DFT results

[r²SCAN on HSE06 geometries] corundum (Al2O3), nitrogen–nitrogen complex (N(O)–N(O)), charge +2, spin 1, about C1 symmetry, nucleus: Al with 4 O at 1.74 to 2.08 Å and 2 N at 1.94 to 2.08 Å, 1.94 Å from the atom with the most spin (remark: the isotropic part lacks core polarization): a_iso(²⁷Al) = -3.77 MHz, ²⁷Al anisotropic hyperfine constant b (A∥ = a + 2b) = 2.70 MHz
[HSE06 on r²SCAN geometries] amorphous Ga2O3, Ga atom (bonded to 5 O; 3.34 Å from the defect) at interstitial H (charge -1; as a hydroxyl; nearest metals Ga at 2.4 Å, Ga at 2.4 Å, Ga at 2.8 Å, Ga at 3.0 Å and Ga at 3.3 Å) (remark: such values missed their lab check; a learned potential made the glass; metals trap two of the electrons, and in HSE06 such forms are almost never as stable as charge +1; includes a lasting rearrangement of the glass): ⁷¹Ga NMR quadrupolar coupling parameter C_Q = -25.0 MHz